First-principles data

HSE06 on r²SCAN geometries predicts that an O atom (of a hydroxyl; neighbours Zn at 2.12 Å (which has 4 O), In at 2.29 Å (5 O), In at 2.60 Å (6 O); H at 0.986 Å; 0.99 Å from the defect) at interstitial H (charge +1; as a hydroxyl; nearest metals Zn at 2.6 Å, Zn at 2.6 Å, In at 2.8 Å, In at 2.9 Å and Ga at 3.2 Å) in amorphous InGaZnO4 of low density (5.24 g/cm³) (remark: such values missed their lab check; a learned potential made the glass) has a ¹⁷O quadrupole coupling constant (C_Q) of -5.05 MHz and a ηQ of 0.44.